Calculated properties

Q: What does TM give for a PtCu(0 0 1) slab in I4$_{1}$/amd, #141 (15.2 Å film) (remark: doubtful: it includes the strain energy of another functional's geometry)?
A: The surface energy per unit area is 2.34 J m⁻².

Task: estimate the TPSS result for Cu$_{3}$Al in P6$_{3}$/mmc, #194.
Answer: N(E) within ~0.4 eV of E$_{F}$ 0.304 states/eV per atom

Task: estimate the MS-PBEl result for a TiIrZnGa(1 1 0) slab in F$\bar{4}$3m, #216 (12.9 Å film).
Answer: calculated bandgap energy 0.00 eV

Task: estimate the LDA+SOC result for Ti$_{3}$Pd$_{5}$ in P4/mmm, #123.
Answer: N(E) within ~0.4 eV of E$_{F}$ 0.803 states/eV per atom

Task: estimate the vdW-DF-C09 result for an orthorhombic KCNS(0 1 0) slab (6.6 Å film).
Answer: conduction band minimum below the vacuum level 1.61 eV

Task: estimate the MS-B86bl result for CaLa$_{2}$Au$_{6}$ in P6/mmm, #191.
Answer: N(E) within ~0.4 eV of E$_{F}$ 0.588 states/eV per atom

Task: estimate the DFT-LDA result for a SrMgSn(1 0 0) slab in Pnma, #62 (12.1 Å film) (remark: doubtful: it includes the strain energy of another functional's geometry).
Answer: surface energy per unit area 1.04 J m⁻²

Task: estimate the HISS result for Zn-site P in wolframite-type zinc molybdate (1 in 4).
Answer: calculated largest gap near E$_{F}$ 3.026 eV, calculated highest occupied to lowest unoccupied eigenvalue gap 3.026 eV, cell spin magnetic moment 3 Bohr magnetons and maximum site-projected spin moment 1.166 Bohr magnetons
When undoped ZnMoO4 (wolframite, P2/c) is measured, the band gap is 3.22 eV.